Computed values

Calculations on Ag₂GeLaSi [#107] with HSE06 yield an atomic volume of 20 A^3/atom.

With LDA, we obtain for Ba₂H₂Se [#164] an atomic volume of 26 A^3/atom.

With SevenNet-0 (machine-learned potential), we obtain for BaCuInZn [#160] (remark: without LO-TO splitting) a top zone-centre optical mode of 148 cm^-1.

With HSE06, we obtain for MgSiSb2 [Pna21] a calculated energy gap of 1.3 eV.

Calculations on Mg2Zn3Se2Te3 [R3m] with PET-MAD-S 1.6 (machine-learned potential) yield a bulk modulus B0 of 46 GPa.

Calculations on AlCu₂GaS₄ [#82] with HSE06 yield a calculated energy gap of 2.6 eV.

With r2SCAN, we obtain for CsSbSTe [R3m] a wavenumber of the lowest-lying optical phonon at the Brillouin zone centre (negative if imaginary) of 14.33 cm^-1, an orientationally averaged electronic relative permittivity εr,∞ of 9.605 and a long-wavelength refractive index n∞ averaged over polarisation directions of 3.099.

With PBEsol, we obtain for BrCa₂Sb [#166] a bulk modulus B0 of 28 GPa.